When PtCu3 in No. 221 is calculated with RPBE + Boltzmann transport with electron-phonon scattering (remark: the same calculation in r2SCAN missed its lab check on Hall coefficients for a constant mean free path), the weak-field ordinary Hall coefficient at 295 K is -0.254 ×10⁻¹⁰ m³/C and the lattice-scattering-limited Hall mobility at 295 K is 7.1 cm² V⁻¹ s⁻¹. We ran rev-vdW-DF2 on the breakup of surface-bound SiH2Br2 into surface-bound SiHBr2 and H fragments on (021)-oriented, Si-terminated C49 TiSi2 (crystal axes chosen so that a < c < b) (remark: this method missed its lab check; DFT didn't follow the whole path) and found that its ETS − EIS, with the adsorbed reactant as initial state is 0.15 eV and its transition-state energy relative to the gas-phase reactant is -0.25 eV. When the reaction [C2H3O2]* + MoF6 → F* + [C2H3O2]MoF5* at a full inhibitor layer of acetic acid (bound by AcOH + OH* → C2H3O2* + H2O; 5.4 per nm²), less one molecule per cell, on a-Al2O3 with a surface OH coverage of 7.2 per nm² (1.11 nm² supercell) is calculated with r²SCAN+rVV10 (remark: not checked against measurements; from a constrained structure, not a true saddle; one patch of a glass that a learned potential made; the reference layer relaxed to a lower form; the slab has a lower form), the apparent barrier (transition state vs. separated reactants) is 0.25 eV and the activation energy from the adsorbed state is 0.82 eV. When Au on Si's site in β-Si3N4 in P63/m (net spin 1 μB at charge 0 and 0 μB at charge -1) is calculated with DD-r²SCAN (remark: the spin is unsure; such values missed their lab check), the FWHM at 0 K of the luminescence from electron capture by a centre of charge 0 is 0.48 eV and the photoluminescence linewidth at 0 K for recombination of a valence-band hole with the defect in charge state -1 is 0.46 eV. We ran rev-vdW-DF2 on the IrAl(110) slab with one Zr atom substituted at the Ir site 0.3 Å below its Al/Ir-terminated surface (remark: this method missed its lab check on pure metals) and found that its substitution energy of Zr for Ir relative to bulk Zr and bulk Ir is 0.09 eV and its segregation energy ΔE_seg referenced to a like site 4.4 Å beneath the surface (negative values favour this site) is -2.03 eV. When a Ga atom (bonded to 5 O at 1.88 to 2.02 Å) in a-InGaZnO4 (low density, 5.53 g/cc) (undefected host, quenched structure no. 8) is calculated with HSE06 on r²SCAN geometries (remark: such values missed their lab check; a learned potential made the glass), the ⁷¹Ga quadrupole coupling constant (C_Q) is -14.2 MHz. When the gas-phase dissociative electron attachment e⁻ + ZrEtCl → ZrEt + Cl⁻ is calculated with B2GP-PLYP-D3(BJ)//ωB97X-D3(BJ) (remark: not checked against measurements; a ground state's spin is unsure), the thermodynamic threshold (T = 0 K) is 1.82 eV. When the reaction Si-N + CH3OH → Si-OCH3 + H-N of one molecule with one Si-N bond in hydrogenated amorphous silicon nitride (SiN:H) with 20% H (modelled as Si44N62H26) (at one 1.76 Å bond picked as typical, with the attacked Si bonded to 4 N, and the leaving N to 3 Si at angles of 120° and 122° to the bond) is calculated with rev-vdW-DF2 on r²SCAN+rVV10 geometries (remark: the same calculation in r2SCAN+rVV10 missed its lab check on reaction energies; the glass is a bond-switching model; the attacked bond doesn't fully break; includes a lasting rearrangement of the glass), the reaction energy relative to the gas-phase molecule and the pristine glass (negative = exothermic) is 2.48 eV. When an O atom (in Cl2MoO; bonded to Mo, and to Al of the surface) of the adsorbed product of the step MoO2Cl2 → MoOCl2* + O* on clean Al(111) (adsorbed at an areal density of 0.91/nm²) is calculated with RPBE ΔSCF on r²SCAN+rVV10 geometries (remark: its lab check passed, but had no case like this; the product may have lower forms), the O 1s core-electron binding energy (CEBE) from EF on a scale anchored to one measured line is 530.31 eV. When the surface reaction CH3CH* → CH3* + CH* on the N termination of ε-phase TaN(10-11) is calculated with rev-vdW-DF2 (remark: this method missed its lab check), the ETS − EIS, with the adsorbed reactant as initial state is 0.60 eV. When an O atom (bonded to 1 In and 3 Zn; 3.91 Å from the defect) at an O vacancy holding one H (charge +1; as H on metal; the missing O was bonded to 1 In, 2 Ga and 1 Zn; nearest metals Ga at 1.8 Å, Zn at 2.0 Å, Ga at 2.3 Å, In at 2.6 Å and In at 3.3 Å) in amorphous phase of In-Ga-Zn-O with 2:1:3 cation stoichiometry is calculated with HSE06 on r²SCAN geometries (remark: such values missed their lab check; a learned potential made the glass; the sign means little, as η is near 1), the electric quadrupole coupling constant C_Q of the O-17 nucleus is -3.22 MHz. We ran r²SCAN+rVV10//rev-vdW-DF2 on Mo3Al(210) surface in No. 223 (outer planes as cut: Mo/Al/Mo/AlMo4 at depths of 0.0/0.6/1.1/1.7 Å) (remark: not checked against measurements) and found that its work function is 4.0 eV. When an anatase TiO2 supercell of 12 formula units with 4 Mg and 8 Ta substituting for Ti (space group P-1, lowest-energy configuration sampled, fully relaxed at zero pressure, a ≤ b in the parent anatase frame, single domain, strain held fixed, 0 K) is calculated with DFT-PBEsol (remark: the same calculation in r2SCAN+rVV10 missed its lab check), the relative permittivity εr in the b direction from the D–E chord between ±1 MV/cm is 24.5, the b-axis polarisation at 1 MV/cm relative to zero field is 2.08 μC/cm² and the energy storage density at 1 MV/cm along b is 1.04 J/cm³. We ran r²SCAN on r²SCAN+rVV10 geometries on one HF molecule in low-density amorphous form of SiO2 (at the bottleneck of one simulation cell, within a ring of 11 Si and 11 O, centered 2.4 Å from the nearest atom of the unperturbed glass, shortest contact H···O 1.67 Å) (remark: not checked against measurements; the glass is a bond-switching model; one of the path's saddles is unconfirmed, so the barrier may be too low) and found that its activation energy for permeation, from the gas phase to the top of the easiest path through the glass is -0.03 eV and its overall diffusion barrier along the optimal minimum-energy path (MEP) through the glass, referenced to the lowest-energy site is 0.33 eV. We ran r²SCAN with HSE06 band edges on Si on the F site in rhombohedral YOF (remark: an unsure finite-size correction; the host's gap may be too narrow) and found that its transition level (5+/3+) above Ev is 3.30 eV and its transition level (5+/3+) below Ec is 3.34 eV. When the reaction [SiF(OH)3] + HF ⇌ [SiF2(OH)2] + H2O in aqueous solution is calculated with r²SCAN-D4/SMD//B3LYP-D4 with no outer waters (remark: not checked against measurements, and ωB97M-V/SMD's mean absolute error on binding constants is 8.1 log units), the log K at 25 °C is 5.2. We ran DFT-HSE06 on missing O atom with H added, near the boundary of amorphous SiO2 on amorphous InGaZnO4 (model 2) (d_int = 5.7 Å (in a-SiO2, from interface #1)) (remark: one site in one model) and found that its total spin magnetization in charge state +1 is 0.00 μB, its d_min of the H atom (bond to Si, q = +1) is 1.614 Å and its q_IAO(H), charge state +1 is -0.26 e. When Si on the Al site in TiAlN2 in No. 141 (alloy with an ordered atomic arrangement) is calculated with RPBE on r²SCAN geometries (remark: not checked against measurements), the heat of solution of silicon (references: bulk Si and bulk Al) is 2.24 eV. We ran DFT-r2SCAN on Cl_{i} migration in diamond cubic Si (path: the lowest for long-range travel, charge +1) and found that its migration energy is 1.85 eV. When Ni on the Hf site in monoclinic HfO2 in No. 14 (lowest-energy structure taken separately for each charge) is calculated with DD-r²SCAN (remark: the spin is unsure; the supercell may bias an open shell's anisotropy; not checked against measurements), the minimum principal component of the elastic dipole tensor for q = 0 (positive = expansive) is -10.5 eV, the P2 (q = 0), elastic dipole tensor eigenvalue with P1 ≤ P2 ≤ P3 (positive for expansion) is -1.9 eV and the highest principal component of the elastic dipole tensor, P_max (charge state 0, positive for expansion of the host) is 3.4 eV. When the gas-phase dissociative ionization e⁻ + MoO2Cl2(SMe2) → MoO2Cl2 + Me2S⁺ + 2 e⁻ is calculated with PBE0-D3(BJ)//ωB97X-D3(BJ) (remark: not checked against measurements), the thermodynamic threshold (T = 0 K) is 9.06 eV. When free-electron attachment to gas-phase B(SH) producing the atomic boron anion and neutral SH is calculated with r²SCAN-D4//ωB97X-D3(BJ) (remark: not checked against measurements), the thermodynamic threshold (T = 0 K) is 3.49 eV. When HfCl4 adsorbate on a bare β-Ga2O3(010) slab (0.73 intact molecules per nm²) is calculated with r²SCAN+rVV10 (remark: not checked against measurements; the surface is metastable, as it has a lower form; at best metastable, as a reacted form is lower in r2SCAN+rVV10; a bond of the surface opens), the electronic adsorption energy ΔE_ads, exothermic negative is -3.89 eV. When a free-standing (110) film of 4 cation layers cut from rutile (P42/mnm) GeO2 (2×1 cell, with 1 H2O taken up on each face per 36 Å² cell) is calculated with r²SCAN+rVV10 (remark: not checked against measurements), the cation layer 1–2 spacing change vs. bulk (layer 1 at surface, avg. of both sides) is 0.6 % and the cation layer 2–3 spacing change vs. bulk (layer 1 at surface, avg. of both sides) is 0.3 %.